- O-terminated TiN(111) (1 ML of O on the sites of the next N layer, with H on one third of the O atoms), surface Ti atom (bonded to 3 O, and to 2 O of the adsorbate; 0.9 Å above the adsorbate-free surface's top heavy atom) beside reacted H2O2 (split into 2 × OH (on Ti)), adsorption density 1.08 nm⁻²: PBEsol ΔSCF on r2SCAN+rVV10 geometries (remark: its lab check passed, but had no case like this; an idealized termination; other products may be lower) binding energy offset of the titanium 2p3/2 photoemission peak from the substrate's own peak 1.30 eV
- clean C54-TiSi2(001), surface Ti atom (bonded to 8 Si, and to Cl of the adsorbate; 0.1 Å above the adsorbate-free surface's top heavy atom) beside reacted Si2Cl6 (split into Cl2Si2 (on Si and Ti), 3 × Cl (on Ti) and Cl (on Si and Ti)), adsorption density 0.64 nm⁻²: RPBE ΔSCF on r2SCAN+rVV10 geometries (remark: its lab check passed, but had no case like this; the thin slab distorts; the surface is metastable, as it has a lower form; other products may be lower) binding energy offset of the titanium 2p3/2 photoemission peak from the substrate's own peak 0.77 eV